At the LDA level, the (100) surface plane of tetragonal FeIr2Rh (I4/mmm, no. 139) (5.7 Å thick layer) shows a DOS near EF (about ±0.2 eV) of 1.513 states/eV per atom, a spin polarisation of the electronic states near the Fermi level of -8.32 % and a maximum site-projected spin moment of 2.929 μB.